Within r2SCAN with HSE06 band edges, Sc on Sb's site in Ba2ScSbO6 (space group Fm-3m) (in the growth that favours it most) is found to have a defect formation energy at the valence band maximum (q = -1) of 2.76 eV and a defect formation energy at the valence band maximum (q = -2) of 3.85 eV.
the (13-1) Cr2Ag2GeS6 surface (space group #12) (terminated by 3 S over Ag2Cr2Ge, from the bulk band edges) was studied in HSE06, where its IP equals 6.31 eV.